Compound & Space group & Case & Method & Remark & Result \\
\hline
monoclinic ordered PdTe0.5Se1.5 & P21 & - & SevenNet-l3i5 (machine-learned potential) & - & shear modulus (Hill average) 8.43 GPa; Young's modulus (Hill average) 22.31 GPa; Poisson's ratio (Hill average) 0.323; longitudinal speed of sound in a polycrystal 2.245 km/s; transverse speed of sound in a polycrystal 1.148 km/s; elastic Debye temperature 131.0 K \\
SrFe2As2 & I4/mmm & (101) surface, 7.5 Å film & WC & doubtful & density of states within about 0.2 eV of the Fermi level 0.867 states/eV per atom \\
rhombohedral F2NaTl & R-3m & (11-20) surface, t_film = 7.0 Å & PBEsol & - & electron affinity 2.25 eV \\
SrMg2N2 & P-3m1 & (11-20) surface, 7.3 Å film & LDA & - & calculated band gap 0.66 eV \\